Computed values

## bare (110) face of molybdenum, reaction Mo(C6H6)2 → C12H11Mo* + H* (by C-H scission), 1.12 nm² cell
RPBE//r2SCAN+rVV10 results
remark: not checked against measurements; a structure isn't fully relaxed
reaction energy to the adsorbed products relative to the separated reactants (annealed surface): -1.33 eV

## bare NiSi(010), in the setting Pnma, whose b is the shortest axis, N atom (in C6H18N3Si; bonded to 2 C and Si; N-C 1.47 to 1.48 Å, N-Si 1.79 Å) of reacted SiH(NMe2)3 (split into C6H18N3Si (on Si) and H (on Ni)), coverage 0.89 per nm²
r2SCAN ΔSCF on r2SCAN+rVV10 geometries results
remark: its lab check passed, but had no case like this; the thin slab distorts; the surface is metastable, as it has a lower form; other products may be lower
N 1s core-level binding energy relative to EF (calibrated against one experimental peak): 399.40 eV

## amorphous InGaZnO4 with 6.9 OH per nm², F atom (in F6Mo; bonded to Mo, and to In of the surface; one of 2 alike) of reacted MoF6 (turned into F6MoO (with O from the slab, on In and Zn)), coverage 0.86 per nm²
r2SCAN ΔSCF on r2SCAN+rVV10 geometries results
remark: its lab check passed, but had no case like this; one small patch, and a learned potential made the glass; the surface is metastable, as it has a lower form; other products may be lower
F 1s XPS binding energy referred to the vacuum level of the surface before adsorption and calibrated to a single measured peak: 689.69 eV

## gaseous P(NMe2)2⁻, singlet, anion of: bis(dimethylamido)phosphorus
ωB97X-D3(BJ) results
Hirshfeld partial charge on phosphorus: -0.30 e
Hirshfeld charge q(NMe2) of each dimethylamido ligand: -0.35 e

## aqueous conversion of [CeCl2(OH)(H2O)5] (dodecahedral, doublet) to [CeCl2(OH)(H2O)3] (octahedral, doublet), balanced by liquid water
LC-ωPBE-D3(BJ)/SMD//B3LYP-D4 with no outer waters results
remark: not checked against measurements
Gibbs energy change under standard-state conditions at 25 °C: -4.3 kJ/mol

## CaF2(111), ligand transfer F* + BCl3 → Cl* + BFCl2, which hands Cl to a top Ca atom (originally bonded to 7 F), 1.52 nm² cell
transition-state theory on rev-vdW-DF2//r2SCAN+rVV10 results
remark: r2SCAN+rVV10 missed its lab check on barriers; a lower path may exist; the products lie above the transition state; the saddle may be that of another motion
log10 of the unimolecular rate constant in s⁻¹ at 150 °C, adsorbed state to transition state: 8.9
log10 of the unimolecular rate constant in s⁻¹ at 250 °C, adsorbed state to transition state: 9.6
log10 of the unimolecular rate constant in s⁻¹ at 350 °C, adsorbed state to transition state: 10.1

## GeCl4/anatase TiO2(101) adsorption system with a bare substrate, coverage 0.86 per nm², intact
HSE06-D3//r2SCAN+rVV10 results
remark: not checked against measurements; at best metastable, as a reacted form is lower in r2SCAN+rVV10
adsorption energy (negative if bound): -0.86 eV

## AlMe2Cl adsorbed on hydroxylated monoclinic HfO2(-111), with 2.3 terminal OH, 2.3 bridging OH and 2.3 H2O per nm², coverage 0.76 per nm², intact
rev-vdW-DF2//r2SCAN+rVV10 results
remark: not checked against measurements; a bond of the surface opens
adsorption energy with respect to 1/2 (AlMe2Cl)2(g): -1.27 eV

## In-Ga-Zn oxide (amorphous, 2:3:1 metal atomic ratio), O atom (bonded to 1 In and 2 Ga; 2.83 Å from the defect) at an O vacancy holding one H (charge -1; as H on metal; the missing O was bonded to 1 In and 2 Ga; nearest metals Ga at 1.8 Å, Ga at 1.8 Å, In at 2.1 Å, Ga at 3.6 Å and Ga at 3.6 Å)
HSE06 on r2SCAN geometries results
remark: such values missed their lab check; a learned potential made the glass; it may ionize in a larger cell; metals trap two of the electrons, and in HSE06 such forms are almost never as stable as charge +1
¹⁷O quadrupolar coupling constant C_Q: 5.33 MHz

## Si(100)-(2×1), with one H on each dimer atom, etch step (*Si)2(*SiH)SiBr + H2O(g) → (*Si)2SiBr(OH) + *SiH2 (H2O breaking the Si-Si dimer bond), 1.18 nm² cell
r2SCAN+rVV10 results
vibrational zero-point correction to ΔE‡ with respect to the pre-reaction adsorption complex: -0.07 eV
change in zero-point energy from the separated reactants to the transition state: -0.02 eV
zero-point energy correction to the adsorption energy prior to reaction: 0.05 eV
ZPE(product) − ZPE(separated reactants): 0.02 eV

## initially bare monoclinic ZrO2(-111), after replacing 5.3 O per nm² by 2 Cl each, 1.33 nm² cell
HSE06//r2SCAN+rVV10 results
remark: a rebuilt layer, which a real surface needn't reach
vacuum level shift relative to the unmodified surface, referenced to the electrostatic potential deep in the slab: 2.40 eV

## the gas-phase dissociative ionization e⁻ + AsHBr2 → AsHBr + Br⁺ + 2 e⁻
CCSD(T)//ωB97X-D3(BJ) results
remark: not checked against measurements
thermodynamic energy threshold E_thr at 0 K: 14.20 eV

## bare (111) face of copper, reaction HfCp(OMe)3 → Hf(C5H5)(OMe)2* + OMe* (HfCp(OMe)3 = (cyclopentadienyl)trimethoxohafnium), 0.88 nm² cell, gas at 10 Pa
transition-state theory on optB88-vdW//r2SCAN+rVV10 results
remark: r2SCAN+rVV10 missed its lab check on sticking probabilities; crowded by its periodic images
log10(k/s⁻¹) from the adsorbed state at 250 °C: 5.7

## gas-phase dissociative electron attachment e⁻ + AsMe2Ph → AsMePh + CH3⁻
B2GP-PLYP-D3(BJ)//ωB97X-D3(BJ) results
remark: not checked against measurements
thermodynamic energy threshold E_thr at 0 K: 2.69 eV

## otherwise H-covered AlN(0001), reaction Mg(C5H5)2(g) + NH2* → NH(MgC5H5)* + C5H6(g) (exchange with a surface group; the two bonds swap partners) at a surface Al atom, H on three top atoms in four, a neighbouring Al bears H, 1.00 nm² cell
rev-vdW-DF2//r2SCAN+rVV10 results
remark: not checked against measurements; the surface rearranged as it relaxed
Ea from an intermediate: 1.71 eV
ETS relative to separated reactants: 0.31 eV
reverse reaction barrier measured from an intermediate: 1.47 eV

## oxygen vacancy (V_O) in amorphous gallium zinc oxide with Ga:Zn = 1:1, 162-atom sample no. 8, Fermi level at the conduction band minimum, against ½O2
HSE06 results
remark: a learned potential made the glass; not checked against measurements
E_f at the most stable site (q = +2): 2.67 eV
E_f at the most stable site (q = 0): 2.98 eV